Calculated properties

Within DFT-PBEsol, TaCr2Mn (F-43m, No. 216) (+1.2% (111) biaxial strain) (remark: without LO-TO splitting) is found to have a top zone-centre optical mode of 280 1/cm.
Sr2SSe (R3m) was studied in PBEsol+D3(BJ), where its relative energy vs. the P4/mmm polymorph equals 76.33 meV atom⁻¹.